Computed values

Task: estimate the rev-vdW-DF2 result for solid Co(C10H16BN4)2 (C10H16BN4 has SMILES Cc1cc(C)n([BH2-]n2nc(C)cc2C)n1) (P21/c molecular crystal with 4 formula units in the primitive unit cell) (remark: this method missed its lab check on differences between like compounds; this functional's sublimation energies depend on the pseudopotentials).
Answer: ΔE<sub>sub</sub> (static, no vibrations) 174.6 kJ mol⁻¹, enthalpy of sublimation at 298 K, estimated as the static sublimation energy minus 2RT 169.7 kJ mol⁻¹, negative of the intermolecular contribution to the lattice energy (−U<sub>inter</sub>) 179.2 kJ mol⁻¹ and molecular relaxation energy (gas-phase minimum minus isolated molecule at its crystal geometry) -4.6 kJ mol⁻¹

Q: What does ωB97M(2) with measured sublimation enthalpies and rev-vdW-DF2's formation energy of the solid give for the reaction Ti(N(CH3)2)3Cp(g) + SiH3N(CH3)2(g) → TiSi(s) + HN(CH3)2(g) + 3 CH3NCH2(g) + 5/2 C2H4(g) (remark: the same calculation in ωB97M-V missed its lab check)?
A: The heat of reaction at 298 K (ΔH) is 3.99 eV.

Task: estimate the PBEsol result for an adsorbed tin cluster of 4 atoms on clean RuAl(110) (unreacted with the surface) (remark: the same calculation in r2SCAN+rVV10 missed its lab check).
Answer: heaped or upright minus flat-lying energy difference 1.44 eV

Q: What does rev-vdW-DF2 give for the surface reaction Si<sub>2</sub>H<sub>6</sub>* + F* → SiH<sub>3</sub>SiH<sub>2</sub>* + HF* on an Si/Ti-terminated C54-TiSi<sub>2</sub>(131) slab in the a < b < c axis setting?
A: The Si–H distance in the transition state, breaking bond is 2.20 Å, the H-F bond length in the transition state (forming bond) is 1.13 Å, the imaginary frequency of the transition state (magnitude, rigid slab) is 509 cm⁻¹, the net Bader charge of the adsorbate at the transition state is -0.99 e and the zero-point energy correction to the forward activation energy is -0.06 eV.

Task: estimate the r2SCAN ΔSCF on r2SCAN+rVV10 geometries result for a surface Mo atom (bonded to H and 10 Mo, and to Si of the adsorbate; level with the adsorbate-free surface's top heavy atom; one of 2 alike) beside intact adsorbed SiH2(NHtBu)2 on pristine molybdenum (110) substrate (adsorbed at an areal density of 0.65/nm²) (remark: its lab check passed, but had no case like this; at best metastable, as a reacted form is lower).
Answer: binding energy of the Mo 3d5/2 photoemission line (zero at the Fermi level, calibrated using one measured line) 227.55 eV, XPS chemical shift of Mo 3d5/2 from the substrate component -0.35 eV, Mo 3d5/2 XPS shift due to initial-state effects, measured from the substrate's own peak -0.30 eV and final-state term of ΔE<sub>B</sub>(Mo 3d5/2) relative to the substrate peak -0.05 eV

Task: estimate the r2SCAN on HSE06 geometries result for silicon at the boron position paired with silicon at the boron position (Si<sub>B</sub>–Si<sub>B</sub>) in BN [F-43m] (charge +1, spin 1/2, about C2v symmetry, nucleus: N with 4 B at 1.53 to 1.57 Å, 3.92 Å from the atom with the most spin, mean of 2 alike) (remark: in a test radical the isotropic part was over 25% off the all-electron value).
Answer: isotropic part of the nitrogen-14 hyperfine tensor 7.14 MHz and dipolar hyperfine coupling T of ¹⁴N (A∥ = A<sub>iso</sub> + 2T) 0.31 MHz

Q: What does LDA on r2SCAN+rVV10 geometries give for a free-standing (-111) film of 6 cation layers cut from monoclinic (P21/c) HfO2 (with 2 H2O taken up on each face, doped with 2 N for O and 1 O vacancy per 44 Å² cell, dopants in the middle layers) (remark: not checked against measurements; sensitive to the arrangement of H)?
A: The abs. change in face-to-face E<sub>vac</sub> offset (doped vs. undoped) is 0.27 eV.

Task: estimate the PBE0-D3(BJ)/SMD//B3LYP-D4 with no outer waters and a literature proton hydration energy result for the aqueous equilibrium [Hf(C2H5NO2)(OH)2(H2O)3]²⁺ ⇌ [Hf(C2H4NO2)(OH)2(H2O)3]⁺ + H⁺ (ligand, in any protonation state: glycinate) (remark: the same calculation in ωB97M-V/SMD missed its lab check; the method's mean absolute error on like measurements is 4.1 log units).
Answer: ionisation constant pKa at 25 °C 1.2

Q: What does ωB97M-V/SMD//B3LYP-D4 give for the first transition state in the aqueous cleavage of the Ge-Ge bond of Ge(GeH3)(OH)2-GeH3 (a cluster model of germanium) by water (2 further explicit waters, in pure water, direct path with no adduct; at this point: Ge-O forms, Ge-Ge breaks and H transfer)?
A: The Wiberg bond order between the central Ge and the leaving Ge is 0.17, the intrinsic atomic orbital partial charge on the central germanium atom is 1.28 e, the IAO partial charge of the leaving germanium atom is -0.37 e and the Ge-O Wiberg bond order (forming bond) is 0.67.

Q: What does r2SCAN+rVV10 give for the reaction PH2* → PH* + H* (decomposition of an adsorbed fragment; the group's H moves to a surface Si atom that is three or more bonds from its site, and its P atom bonds to a surface Si atom that is bonded to its site) at two neighbouring rebonded atoms at a step's foot (Si-PH2 and Si-H) on stepped Si(001)-(2×1) (rebonded SB steps, otherwise clean) (periodic surface cell, 4.73 nm²) (remark: a bare dimer is flat rather than buckled in some state; the steps were kept buckled, though a level form with spins is lower in some methods)?
A: The H-Si bond length of the newly formed bond in the product is 1.49 Å and the P-Si bond length of the newly formed bond in the product is 2.28 Å.

Q: What does HSE06 give for rhenium at the gallium position (Re<sub>Ga</sub>) in GaN (charge +3, spin 1/2, about Cs symmetry, nucleus: N with 1 Re at 1.88 Å and 3 Ga at 2.08 to 2.09 Å, 1.88 Å from the atom with the most spin)?
A: The smallest-magnitude principal value of the ¹⁴N hyperfine tensor is -4.70 MHz, the intermediate-magnitude principal value of the ¹⁴N hyperfine tensor is -5.53 MHz, the largest-magnitude principal value of the ¹⁴N hyperfine tensor is 7.36 MHz and the core-polarization contribution to the ¹⁴N isotropic hyperfine coupling constant is -2.50 MHz.

Task: estimate the r2SCAN result for Mg impurity in HfN [Fm-3m] (rich limits from the elemental reference phases or the onset of spontaneous vacancy formation, neglecting secondary compound phases) (remark: this method missed its lab check).
Answer: activation energy for Hf-vacancy-mediated diffusion at equilibrium under Hf-rich conditions, referenced to the most stable site 5.30 eV and activation energy for Hf-vacancy-mediated diffusion at equilibrium under N-rich conditions, referenced to the most stable site 4.42 eV